Calculated properties

With DD-RSH-CAM, we obtain for Fe_Si in alpha-trisilicon tetranitride (#159) (Wyckoff 6c, CN = 4 (N), d_avg = 1.74 Å) a distance between Fe and its nearest neighbor N in the +2 charge state of 1.87 Å, a Δr(Fe) from the lattice site, q = +2 of 0.08 Å, a distance between Fe and its nearest neighbor N in the +1 charge state of 1.88 Å, a Δr(Fe) from the lattice site, q = +1 of 0.08 Å, a distance between Fe and its nearest neighbor N in the 0 charge state of 1.87 Å and a Δr(Fe) from the lattice site, q = 0 of 0.10 Å.